[r2SCAN] Ge on Ga's site with added H near the interface of Si3N4 on the polar faces of GaN, 3.2 Å inside GaN from interface 1, Si3N4/GaN on the (0001) Ga face (remark: one site in one model; shallow levels aren't counted; the passivant doesn't stay bonded at the defect; its depth differs with its charge): lowest-energy charge state with the Fermi level at the GaN valence band edge = 2 e, stable charge state at the CBM of GaN = 0.00 e
[optB88-vdW//rev-vdW-DF2] SiH2I/C54-TiSi2(111) (Si-terminated, Si precoverage 8.8 nm⁻²), A = 1.36 nm² (remark: the same calculation in rev-vdW-DF2 missed its lab check on clean surfaces): E_form (ref. SiH4(g), HI(g), H2(g)) = -1.45 eV, change in adsorbate binding energy from the clean surface (positive = weakened, negative = strengthened) = 0.00 eV
[r²SCAN ΔSCF on r²SCAN+rVV10 geometries] clean Rh(111) surface, I atom (in I3Ti; bonded to Ti, and to 3 Rh of the surface; one of 2 alike) of reacted TiI4 (split into I3Ti (on Rh) and I (on Rh)), coverage = 1.01/nm2 (remark: not checked against measurements; other products may be lower): core-level I 3d5/2 binding-energy shift (relative to I bonded to Ti in gaseous titanium tetraiodide, after adding the adsorbate-free surface's work function) = -1.19 eV, initial-state part of the I 3d5/2 shift (relative to I bonded to Ti in gaseous titanium tetraiodide, after adding the adsorbate-free surface's work function) = 1.33 eV, final-state (screening) part of the I 3d5/2 shift (relative to I bonded to Ti in gaseous titanium tetraiodide, after adding the adsorbate-free surface's work function) = -2.52 eV
[r2SCAN] an O vacancy with added H near the interface of HfO2 on Ge(001), 0.4 Å into the amorphous HfO2 from interface 1, the upper (001) face of Ge against HfO2 (remark: one site in one model; the passivant doesn't stay bonded at the defect; includes a wider rearrangement of the stack; not checked against measurements): passivation reaction energy ΔE_r (products minus reactants, H2 molecules as the atom reservoir, E_F at mid-gap of Ge) = -0.89 eV
[binary-encounter-Bethe (BEB) theory on G0W0 levels//ωB97X-D3(BJ)] gaseous YMe, name: methylyttrium (remark: not checked against measurements): total EI cross section (50 eV) = 10.6 Å², total EI cross section (70 eV) = 10.2 Å², total EI cross section (100 eV) = 9.33 Å², total EI cross section (200 eV) = 6.83 Å², total EI cross section (500 eV) = 3.80 Å², total EI cross section (1000 eV) = 2.26 Å²
[r²SCAN-D4//ωB97X-D3(BJ)] gas-phase Rh(hfac)(CO)2 + HI ⟶ RhI(CO)2 + Hhfac, Hhfac: hexafluoroacetylacetone (enol), hfac: hexafluoroacetylacetonate (remark: the same calculation in ωB97M-V missed its lab check on transition metals' reaction enthalpies): Δ_rH(298 K) = 58.8 kJ mol⁻¹
[r²SCAN+rVV10] Au_2 cluster on W(110) with a 1/2 ML (2×1) O overlayer in threefold hollows, most stable structure that is 3D or stands on the surface: d_min(Au-Au) in the cluster = 2.50 Å, d_min(W_surf) = 2.70 Å, sum of the Bader charges of the cluster atoms = -0.53 e, total Hirshfeld spin moment of the cluster = 0.0 μB, binding energy of the cluster to the surface, relative to the free cluster in the same frozen geometry (positive if bound) = 3.16 eV
[optB88-vdW//rev-vdW-DF2] TiCp2 adsorbed on Si/Ti-terminated Ti5Si3(0001) (remark: the same calculation in rev-vdW-DF2 missed its lab check; the program warned about an electronic state): formation energy w.r.t. Ti(s) + CH4(g) + H2(g) = 7.22 eV
[rev-vdW-DF2] the reaction CH3C(CH3)NH* → CH3C(CH2)NH* + H* on Hf/N-terminated HfN(100) (remark: the barrier may be far too high, as the path may not begin at the reactant's lowest pose): length of the breaking C-H bond in the transition state = 1.59 Å, absolute value of the transition-state imaginary frequency, frozen slab = 974 cm-1, net QTAIM charge on the adsorbate in the transition state = -0.84 e, zero-point energy contribution to the forward activation barrier = -0.12 eV
[RPBE//rev-vdW-DF2] reaction Co(tmeda)Cl2* → CoCl2* + tmeda* on Si-terminated CoSi2(111) precovered with 8.1 Cl per nm², 1.49 nm² cell, tmeda: tetramethylethylenediamine (remark: the surface itself rearranges; the clean surface was searched harder than the layer; only an estimate, as no saddle converged; it binds differently on the clean surface): difference in gas-referenced transition-state energy between the covered and clean surfaces (covered − clean) = 1.35 eV
[r2SCAN] Al3Zr [Pm-3m, #221], pair made of interstitial O and a vacant Zr site: ΔV_rel, 216-site supercell = 2.1 Å3, d_min(defect–Al) = 1.78 Å, O defect to vacant-site-center distance = 1.91 Å, Q_Bader(O), defect atom = -1.85 e
[PBE0-D3(BJ)/SMD//B3LYP-D4 with 12 explicit outer waters] the aqueous equilibrium [TeO(OH)2(H2O)2] + H4SiO4 ⇌ [Te(H3SiO4)(OH)3(H2O)] + H2O, ligand, in any protonation state: silicate (remark: not checked against measurements, and ωB97M-V/SMD's mean absolute error on binding constants is 2.5 log units): log K at 25 °C = -1.9
[PBEsol on r²SCAN+rVV10 geometries] a shorted capacitor of polar (Pca21) ZrO2 (001) between Ti-ended TiN(111) electrodes, 8 cation planes thick, rock-salt TiN strained to fit the film, abrupt single-domain model, polarization counted from cubic fluorite, with 1/2 O removed for each outermost cation at its top interface, polarized away from the top interface (remark: not checked against measurements; includes any change in the interface's reconstruction): energy relative to the stoichiometric interface (O2 reference at 0 K, uncorrected) = 5.06 eV per O removed
[r²SCAN on HSE06 geometries] α-quartz SiO2 [P3_221, #154], pair made of a Mg atom occupying a Si lattice site and interstitial Cu, charge +2, spin 3/2, about C1 symmetry, nucleus: Cu with 3 O at 1.85 to 1.94 Å, part of the defect, 3.95 Å from the atom with the most spin: spin density integrated over the atom's Voronoi cell = 0.693 electrons
[PBE0-D3(BJ)//ωB97X-D3(BJ)] gas-phase dissociative electron attachment e⁻ + Ge(OH)(iPr-amd) → Ge(iPr-amd) + OH⁻, iPr-amd: N,N'-diisopropylacetamidinato (remark: not checked against measurements): thermodynamic energy threshold E_thr at 0 K = 2.39 eV
[HSE06] near-interface N_O in an a-Al2O3/a-InGaZn4O7 stack, 0.3 Å from interface 1 in a-Al2O3, coordinated by 1 Al, 1 Ga and 2 Zn (remark: one site in one model; includes a wider rearrangement of the stack; not converged with the cell's size; an unsure charge correction; this method missed its lab check): effective U for charge state +4 = 0.69 eV